With revTPSS, we obtain for Mo substituting for Fe in Nb2V3Fe [R-3m] (1 in 4) a DOS near EF (about ±0.4 eV) of 0.903 states/eV per atom.